A Ga atom (bonded to 4 O; 3.47 Å from the defect) at an O vacancy (charge 0; the missing O was bonded to 4 In; nearest metals In at 2.0 Å, In at 2.1 Å, In at 2.5 Å, In at 2.5 Å and Ga at 3.5 Å) in amorphous InGaZnO4 of low density (5.53 g/cm³) was studied in HSE06 on r2SCAN geometries (remark: such values missed their lab check; a learned potential made the glass), where its ⁷¹Ga quadrupolar coupling constant C_Q equals 13.4 MHz.
Within r2SCAN, a Ga atom (bonded to 4 O; 3.28 Å from the defect) at an O vacancy holding two H (charge +2; as one H on metal and a hydroxyl; the missing O was bonded to 1 In, 2 Ga and 1 Zn; nearest metals Zn at 1.8 Å, In at 2.0 Å, Ga at 2.4 Å, Ga at 2.8 Å and Ga at 3.2 Å) in amorphous In-Ga-Zn oxide (In:Ga:Zn = 1:2:1) (remark: such values missed their lab check; a learned potential made the glass; includes a lasting rearrangement of the glass) is found to have a ⁷¹Ga quadrupolar coupling constant C_Q of 38.7 MHz and an asymmetry ηQ of the quadrupole coupling tensor of 0.18.
Within LAK on r2SCAN geometries, a Ga atom (bonded to 4 O; 3.13 Å from the defect) at interstitial H (charge -1; as H on metal; nearest metals Ga at 1.6 Å, Zn at 2.0 Å, Zn at 2.8 Å, Zn at 2.9 Å and Zn at 3.1 Å) in amorphous gallium zinc oxide with an atomic Ga:Zn ratio of 1:5 (remark: such values missed their lab check; a learned potential made the glass; usually not the lowest form at this charge; includes a lasting rearrangement of the glass) is found to have a ⁷¹Ga quadrupolar coupling constant C_Q of -19.1 MHz.
Within r2SCAN, a Ga atom (neighbours O at 1.89, 1.91, 2.00 and 2.03 Å; H at 1.73 Å; nearest metal In at 3.08 Å; 1.73 Å from the defect) at an O vacancy holding two H (charge +2; as one H on metal and a hydroxyl; the missing O was bonded to 3 In and 1 Ga; nearest metals Ga at 1.8 Å, In at 2.3 Å, In at 2.3 Å, In at 2.3 Å and In at 3.5 Å) in amorphous In-Ga-Zn oxide (In:Ga:Zn = 5:1:3) (remark: such values missed their lab check; a learned potential made the glass) is found to have a ⁷¹Ga quadrupolar coupling constant C_Q of -24.6 MHz and an asymmetry ηQ of the quadrupole coupling tensor of 0.77.
A Ga atom (bonded to 5 O; 3.83 Å from the defect) at interstitial H (charge +1; as a hydroxyl; nearest metals Ga at 2.3 Å, Ga at 2.4 Å, Ga at 2.6 Å, Zn at 2.7 Å and In at 2.7 Å) in amorphous In-Ga-Zn oxide (In:Ga:Zn = 2:2:1) was studied in LAK on r2SCAN geometries (remark: such values missed their lab check; a learned potential made the glass), where its ⁷¹Ga quadrupolar coupling constant C_Q equals -9.0 MHz.
A Ga atom (neighbours O at 1.86, 1.88 and 1.90 Å; H at 1.56 Å; nearest metal Ga at 2.90 Å; 1.56 Å from the defect) at an O vacancy holding two H (charge 0; as two H on metals; the missing O was bonded to 3 Ga; nearest metals Ga at 1.7 Å, Ga at 1.9 Å, Ga at 2.1 Å, Ga at 2.9 Å and Ga at 3.2 Å) in amorphous Ga2O3 was studied in LAK on r2SCAN geometries (remark: such values missed their lab check; a learned potential made the glass), where its ⁷¹Ga quadrupolar coupling constant C_Q equals 29.8 MHz and its asymmetry ηQ of the quadrupole coupling tensor equals 0.09.
Within r2SCAN, a Ga atom (bonded to 4 O; 3.45 Å from the defect) at an O vacancy (charge 0; the missing O was bonded to 3 In and 1 Ga; nearest metals Ga at 1.8 Å, In at 1.8 Å, In at 2.2 Å, In at 2.5 Å and Ga at 3.3 Å) in amorphous In-Ga oxide (In:Ga = 1:1) (remark: such values missed their lab check; a learned potential made the glass) is found to have a ⁷¹Ga quadrupolar coupling constant C_Q of 9.3 MHz and an asymmetry ηQ of the quadrupole coupling tensor of 0.89.
Within r2SCAN, a Ga atom (bonded to 4 O at 1.83 to 1.96 Å) (the lower in coupling of 2 such) in amorphous indium gallium oxide with an atomic In:Ga ratio of 1:2 (quenched structure 2, no defects) (remark: such values missed their lab check; a learned potential made the glass) is found to have a ⁷¹Ga quadrupolar coupling constant C_Q of 20.4 MHz and an asymmetry ηQ of the quadrupole coupling tensor of 0.53.
Within HSE06 on r2SCAN geometries, a Ga atom (bonded to 4 O; 3.22 Å from the defect) at an O vacancy holding one H (charge -1; as H on metal; the missing O was bonded to 2 Ga and 1 Zn; nearest metals Ga at 1.7 Å, Ga at 1.9 Å, Zn at 2.4 Å, Ga at 2.6 Å and Ga at 3.7 Å) in amorphous In-Ga-Zn oxide (In:Ga:Zn = 2:1:1) (remark: such values missed their lab check; a learned potential made the glass; the structure isn't a minimum in HSE06; metals trap two of the electrons, and in HSE06 such forms are almost never as stable as charge +1) is found to have a ⁷¹Ga quadrupolar coupling constant C_Q of -18.4 MHz.
Within HSE06 on r2SCAN geometries, a Ga atom (bonded to 4 O at 1.84 to 1.89 Å) in amorphous phase of In-Ga-Zn-O with 1:3:2 cation stoichiometry (quenched structure 1, no defects) (remark: such values missed their lab check; a learned potential made the glass) is found to have a ⁷¹Ga quadrupolar coupling constant C_Q of -11.5 MHz.
A Ga atom (bonded to 4 O; 3.42 Å from the defect) at interstitial H (charge +1; as a hydroxyl; nearest metals In at 2.4 Å, Ga at 2.5 Å, In at 2.6 Å, Ga at 3.0 Å and Ga at 3.4 Å) in amorphous In-Ga oxide (In:Ga = 1:5) was studied in LAK on r2SCAN geometries (remark: such values missed their lab check; a learned potential made the glass), where its ⁷¹Ga quadrupolar coupling constant C_Q equals 16.0 MHz.
Within HSE06 on r2SCAN geometries, a Ga atom (bonded to 5 O; 3.72 Å from the defect) at an O vacancy holding two H (charge 0; as two H on metals; the missing O was bonded to 3 Ga; nearest metals Ga at 1.6 Å, Ga at 2.0 Å, Ga at 2.1 Å, Ga at 3.5 Å and Ga at 3.5 Å) in amorphous Ga-Zn oxide (Ga:Zn = 5:1) (remark: such values missed their lab check; a learned potential made the glass) is found to have a ⁷¹Ga quadrupolar coupling constant C_Q of 12.1 MHz.
Within HSE06 on r2SCAN geometries, a Ga atom (bonded to 4 O; 3.98 Å from the defect) at an O vacancy holding one H (charge -1; as H on metal; the missing O was bonded to 1 In, 1 Ga and 2 Zn; nearest metals Zn at 1.6 Å, In at 2.0 Å, In at 2.2 Å, Zn at 2.3 Å and Ga at 3.0 Å) in amorphous phase of In-Ga-Zn-O with 4:2:3 cation stoichiometry (remark: such values missed their lab check; a learned potential made the glass; it may ionize in a larger cell; metals trap two of the electrons, and in HSE06 such forms are almost never as stable as charge +1) is found to have a ⁷¹Ga quadrupolar coupling constant C_Q of -14.7 MHz.